Q: What does r2SCAN+rVV10 give for Cu₂P₂O₇ (No. 63)?
A: The density is 4.01 g/cm³, the energy above competing phases is 60 meV/atom and the cohesive energy is 5.00 eV/atom.
When Cu2P2O7 (C2/c) is measured, the density is 4.15 g/cm³.

Q: What does r2SCAN+U give for FeTi(BO₃)₂ (No. 148)?
A: The density is 3.93 g/cm³ and the energy above competing phases is -1 meV/atom.

Q: What does optB86b-vdW give for SbTe₅ (No. 10)?
A: The density is 6.60 g/cm³, the energy above competing phases is 42 meV/atom and the states at Fermi level is 0.50 per eV per atom.

Task: estimate the r2SCAN+rVV10 result for Ag₂₂Cd₁₄Zn₈S₉ (No. 115).
Answer: density 7.88 g/cm³ and energy above competing phases 41 meV/atom

Q: What does r2SCAN+U+rVV10 give for cubic perovskite TlMnCl₃?
A: The density is 4.89 g/cm³ and the energy above competing phases is 16 meV/atom.
In the lab, TlMnCl3 (phase not stated) shows a density of 4.74 g/cm³ (297 K, immersion in n-dodecane).

Task: estimate the r²SCAN result for WReFeB₆ (No. 62).
Answer: density 10.26 g/cm³, energy above competing phases 61 meV/atom, cohesive energy 6.66 eV/atom and states at Fermi level 0.33 per eV per atom

Task: estimate the GGA-PBEsol result for TiV₅Ga₂ (No. 115).
Answer: density 6.77 g/cm³, energy above competing phases 52 meV/atom and states at Fermi level 1.84 per eV per atom

Q: What does r2SCAN+U+rVV10 give for CrVF₈ (No. 1)?
A: The density is 3.31 g/cm³ and the energy above competing phases is 8 meV/atom.

Q: What does r²SCAN give for K₃OsNb₂O₉ (No. 123)?
A: The density is 5.68 g/cm³, the energy above competing phases is 13 meV/atom and the cohesive energy is 5.60 eV/atom.

Q: What does r²SCAN give for Y₄RuTe (No. 62)?
A: The density is 6.05 g/cm³, the energy above competing phases is 16 meV/atom, the cohesive energy is 4.88 eV/atom and the states at Fermi level is 0.68 per eV per atom.

Q: What does r2SCAN+U give for MnScTiO₅ (No. 62)?
A: The density is 3.89 g/cm³ and the energy above competing phases is 56 meV/atom.

Q: What does r2SCAN+rVV10 give for Pb4OSe3 (Pm-3m)?
A: The density is 8.42 g/cm³, the energy above competing phases is 270 meV/atom, the cohesive energy is 3.47 eV/atom and the states at Fermi level is 0.05 per eV per atom.

Task: estimate the r2SCAN+rVV10 result for Mg₃O₂S (No. 12).
Answer: density 2.77 g/cm³, energy above competing phases 76 meV/atom and cohesive energy 4.88 eV/atom

Task: estimate the r²SCAN result for SrRhCu (No. 74).
Answer: density 7.60 g/cm³, energy above competing phases 15 meV/atom, cohesive energy 3.91 eV/atom and states at Fermi level 0.63 per eV per atom

Task: estimate the r²SCAN result for YFeOs (No. 74).
Answer: density 10.67 g/cm³, cohesive energy 5.87 eV/atom and states at Fermi level 0.50 per eV per atom

Q: What does r²SCAN give for Y₂Mn₄GaGe₃ (No. 38)?
A: The density is 6.29 g/cm³, the energy above competing phases is 2 meV/atom, the cohesive energy is 4.13 eV/atom and the states at Fermi level is 0.58 per eV per atom.

Q: What does r²SCAN give for CaMgO₂ (No. 227)?
A: The density is 3.48 g/cm³, the energy above competing phases is 93 meV/atom and the cohesive energy is 5.37 eV/atom.

Task: estimate the r²SCAN result for Fe2Al9 (P21/c).
Answer: density 3.57 g/cm³, energy above competing phases 35 meV/atom, cohesive energy 3.92 eV/atom and states at Fermi level 0.31 per eV per atom

Task: estimate the r2SCAN+rVV10 result for BiAsS₃ (No. 62).
Answer: density 5.09 g/cm³, energy above competing phases 45 meV/atom and cohesive energy 3.24 eV/atom

Task: estimate the GGA-PBEsol result for TiTa₃C (No. 6).
Answer: density 13.44 g/cm³ and states at Fermi level 0.73 per eV per atom

Task: estimate the r²SCAN result for PbSi₆ (No. 166).
Answer: density 4.03 g/cm³, energy above competing phases 32 meV/atom, cohesive energy 4.37 eV/atom and states at Fermi level 0.09 per eV per atom

Task: estimate the r²SCAN result for Pt₃AgO (No. 14).
Answer: density 16.16 g/cm³, energy above competing phases 77 meV/atom, cohesive energy 4.71 eV/atom and states at Fermi level 0.88 per eV per atom

Q: What does r²SCAN give for Rb₄WS₅ (No. 4)?
A: The density is 3.15 g/cm³, the energy above competing phases is 39 meV/atom and the cohesive energy is 3.72 eV/atom.

Q: What does GGA-PBEsol give for Pa₂AlC₂ (No. 139)?
A: The density is 10.63 g/cm³, the energy above competing phases is -16 meV/atom and the states at Fermi level is 0.70 per eV per atom.

Q: What does r²SCAN give for FeB (No. 141)?
A: The density is 6.78 g/cm³, the energy above competing phases is 8 meV/atom, the cohesive energy is 5.69 eV/atom and the states at Fermi level is 0.42 per eV per atom.
In experiments on FeB (orthorhombic, Pnma), the density is 6.73 g/cm³.

Task: estimate the r²SCAN result for CaCoCrWSe₆ (No. 2).
Answer: density 6.13 g/cm³, energy above competing phases 113 meV/atom, cohesive energy 4.18 eV/atom and states at Fermi level 0.11 per eV per atom

Task: estimate the r2SCAN+rVV10 result for NdTiTe3 (Pnma).
Answer: density 6.94 g/cm³, energy above competing phases 40 meV/atom and states at Fermi level 0.19 per eV per atom

Q: What does r2SCAN+U give for CaVO₃ (No. 14)?
A: The density is 4.29 g/cm³.
Experimentally, CaVO3 (perovskite type, Pnma) has a density of 4.291 g/cm³ (X-ray cell volume).

Q: What does r²SCAN give for YFe₂Ge₂ (No. 139) (no spin)?
A: The density is 7.27 g/cm³, the cohesive energy is 4.51 eV/atom and the states at Fermi level is 0.795 per eV per atom.

Q: What does r²SCAN give for LaYb₂N₃ (No. 99)?
A: The density is 9.44 g/cm³, the energy above competing phases is 70 meV/atom, the cohesive energy is 5.21 eV/atom and the states at Fermi level is 0.46 per eV per atom.

Q: What does r2SCAN+rVV10 give for WNi3P5 (Imm2)?
A: The density is 6.92 g/cm³, the energy above competing phases is 280 meV/atom, the cohesive energy is 4.75 eV/atom and the states at Fermi level is 0.30 per eV per atom.

Task: estimate the r2SCAN+rVV10 result for PBr5 (P4/nmm).
Answer: density 3.52 g/cm³, energy above competing phases 16 meV/atom and cohesive energy 2.16 eV/atom
Experimentally, PBr5 (orthorhombic, Pbcm) has a density of 3.46 g/cm³ (293 K).